Calculated properties

## amorphous multicomponent oxide with In, Ga and Zn cations in a mole ratio of 5:1:6, O atom (bonded to 1 In and 3 Zn; 3.17 Å from the defect) at interstitial H (charge -1; as H on metal; nearest metals Zn at 1.7 Å, Zn at 1.9 Å, In at 2.3 Å, Zn at 2.5 Å and Zn at 3.1 Å)
r²SCAN results
remark: such values missed their lab check; a learned potential made the glass; usually not the lowest form at this charge; includes a lasting rearrangement of the glass
¹⁷O quadrupole coupling C_Q (eQV_zz/h): -1.64 MHz
EFG asymmetry parameter η: 0.57

## amorphous indium gallium oxide with an atomic In:Ga ratio of 1:5, O atom (bonded to 1 In and 2 Ga; 2.39 Å from the defect) at interstitial H (charge -1; as a hydroxyl; nearest metals Ga at 2.6 Å, Ga at 2.6 Å, Ga at 2.7 Å, Ga at 2.8 Å and Ga at 3.0 Å)
r²SCAN results
remark: such values missed their lab check; a learned potential made the glass; metals trap two of the electrons, and in HSE06 such forms are almost never as stable as charge +1; includes a lasting rearrangement of the glass
¹⁷O quadrupole coupling C_Q (eQV_zz/h): 5.86 MHz
EFG asymmetry parameter η: 0.66

## amorphous InGaZnO4 (cooled at 270 K/ps), O atom (neighbours Ga at 1.87 Å (which has 4 O), Zn at 1.97 Å (4 O), Ga at 2.05 Å (4 O), Zn at 2.12 Å (4 O); 2.38 Å from the defect) at an O vacancy with one H 2.3 Å away (charge -1; as H on metal; the missing O was bonded to 2 In and 2 Zn; the metals nearest to the vacant site are Zn at 1.6 Å, In at 1.8 Å, Zn at 1.9 Å, In at 2.3 Å and Ga at 3.4 Å)
HSE06 on r2SCAN geometries results
remark: such values missed their lab check; a learned potential made the glass; it may ionize in a larger cell; metals trap two of the electrons, and in HSE06 such forms are almost never as stable as charge +1; the sign means little, as η is near 1
¹⁷O quadrupole coupling C_Q (eQV_zz/h): 3.62 MHz
EFG asymmetry parameter η: 0.93

## amorphous indium gallium oxide with an atomic In:Ga ratio of 1:1, O atom (bonded to 1 In and 2 Ga at 1.87 to 2.12 Å), melt-quench model no. 7, without defects
r²SCAN results
remark: such values missed their lab check; a learned potential made the glass
¹⁷O quadrupole coupling C_Q (eQV_zz/h): 4.01 MHz
EFG asymmetry parameter η: 0.42

## amorphous indium zinc oxide with an atomic In:Zn ratio of 1:5, O atom (bonded to 4 Zn; 3.51 Å from the defect) at an O vacancy holding one H (charge +1; as H on metal; the missing O was bonded to 1 In and 3 Zn; nearest metals In at 2.0 Å, Zn at 2.1 Å, Zn at 2.3 Å, Zn at 3.1 Å and Zn at 3.2 Å)
HSE06 on r2SCAN geometries results
remark: such values missed their lab check; a learned potential made the glass
¹⁷O quadrupole coupling C_Q (eQV_zz/h): -3.06 MHz

## a-Ga2O3, O atom (bonded to 3 Ga; 2.84 Å from the defect) at an O vacancy (charge 0; the missing O was bonded to 3 Ga; nearest metals Ga at 1.7 Å, Ga at 1.7 Å, Ga at 2.1 Å, Ga at 3.1 Å and Ga at 3.2 Å)
r²SCAN results
remark: such values missed their lab check; a learned potential made the glass
¹⁷O quadrupole coupling C_Q (eQV_zz/h): 6.28 MHz
EFG asymmetry parameter η: 0.43

## amorphous indium gallium oxide with an atomic In:Ga ratio of 1:2, O atom (bonded to 1 In and 2 Ga; 2.63 Å from the defect) at interstitial H (charge -1; as a hydroxyl; nearest metals Ga at 2.5 Å, Ga at 2.5 Å, Ga at 2.5 Å, Ga at 2.6 Å and In at 2.8 Å)
HSE06 on r2SCAN geometries results
remark: such values missed their lab check; a learned potential made the glass; metals trap two of the electrons, and in HSE06 such forms are almost never as stable as charge +1; includes a lasting rearrangement of the glass
¹⁷O quadrupole coupling C_Q (eQV_zz/h): 3.83 MHz

## amorphous indium zinc oxide with an atomic In:Zn ratio of 2:1, O atom (bonded to 2 In and 1 Zn; to 3 In and 1 Zn without the defect; 1.93 Å from the defect) at an O vacancy (charge +2; the missing O was bonded to 4 In and 1 Zn; nearest metals In at 2.3 Å, In at 2.3 Å, Zn at 2.4 Å, In at 2.4 Å and In at 2.5 Å)
r²SCAN results
remark: such values missed their lab check; a learned potential made the glass
¹⁷O quadrupole coupling C_Q (eQV_zz/h): 4.59 MHz
EFG asymmetry parameter η: 0.25

## amorphous indium zinc oxide with an atomic In:Zn ratio of 1:1, O atom (bonded to 3 In; to 3 In and 1 Zn without the defect; 2.84 Å from the defect) at an O vacancy (charge +2; the missing O was bonded to 2 In and 2 Zn; nearest metals In at 2.1 Å, In at 2.2 Å, Zn at 2.4 Å, Zn at 2.7 Å and Zn at 3.3 Å)
HSE06 on r2SCAN geometries results
remark: such values missed their lab check; a learned potential made the glass; the sign means little, as η is near 1
¹⁷O quadrupole coupling C_Q (eQV_zz/h): 2.50 MHz

## amorphous multicomponent oxide with In, Ga and Zn cations in a mole ratio of 3:1:1, O atom (bonded to 3 In; 3.91 Å from the defect) at an O vacancy holding one H (charge -1; as H on metal; the missing O was bonded to 2 In and 2 Zn; nearest metals Zn at 1.7 Å, In at 2.2 Å, Zn at 2.3 Å, In at 2.6 Å and Zn at 3.7 Å)
HSE06 on r2SCAN geometries results
remark: such values missed their lab check; a learned potential made the glass; it may ionize in a larger cell; metals trap two of the electrons, and in HSE06 such forms are almost never as stable as charge +1
¹⁷O quadrupole coupling C_Q (eQV_zz/h): 4.48 MHz

## amorphous multicomponent oxide with In, Ga and Zn cations in a mole ratio of 1:4:1, O atom (bonded to 1 In and 3 Ga; 3.70 Å from the defect) at interstitial H (charge -1; as H on metal; nearest metals Ga at 1.5 Å, Ga at 2.6 Å, Ga at 2.6 Å, In at 2.9 Å and Zn at 3.2 Å)
LAK on r2SCAN geometries results
remark: such values missed their lab check; a learned potential made the glass; usually not the lowest form at this charge; includes a lasting rearrangement of the glass
¹⁷O quadrupole coupling C_Q (eQV_zz/h): -2.44 MHz

## amorphous multicomponent oxide with In, Ga and Zn cations in a mole ratio of 4:1:1, O atom (bonded to 1 In, 1 Ga and 1 Zn at 1.82 to 2.10 Å), melt-quench model no. 5, without defects
HSE06 on r2SCAN geometries results
remark: such values missed their lab check; a learned potential made the glass
¹⁷O quadrupole coupling C_Q (eQV_zz/h): 4.86 MHz